Compound; Space group; Case; Functional; Density of states N(E) averaged over approximately E_F ± 0.4 eV [states/eV per atom]
Ti4Ni2P3; Amm2; V substituting for Ti (site 1 of 3), 1 in 16; HISS; 0.340